Calculated properties

Crystal  Space group  Functional  Energy by which the best altermagnetic configuration is favored over the best non-altermagnetic one [meV per magnetic atom]
tetragonal SrCrO3  P4/mbm  r²SCAN+U  -22